Computed values

Calculations on a neutral aluminum vacancy defect (v(Al)) (next to 2 Al, 2 Ga and 8 Ti) in ordered TiGa0.25Al0.75 (Cmmm) (32-atom simulation cell, with respect to the elemental phases) with DFT-PBEsol yield a ΔE_f of 2.66 eV. Calculations on neutral antisite iron on the phosphorus sublattice (Fe(P)) in ordered LiFeP0.5As0.5 (Cmm2) (24-atom supercell at +1% equibiaxial strain parallel to (110), pure elements as reservoirs) with DFT (LDA) (remark: doubtful: it includes the strain energy of another functional's geometry) yield a ΔE_f of 4.55 eV. With r2SCAN+SOC, we obtain for neutral antisite tin on the silicon sublattice (Sn(Si)) (site 1 of 7) in SnGe4Si7 (P1) (24-atom simulation cell, with respect to the elemental phases) (remark: doubtful: it includes the strain energy of another functional's geometry) a ΔE_f of 0.52 eV. Calculations on a neutral copper vacancy defect (v(Cu)) in Cu3InO2 (R-3m) (24-atom simulation cell, with respect to the elemental phases) with DFT-r2SCAN yield a ΔE_f of 0.27 eV.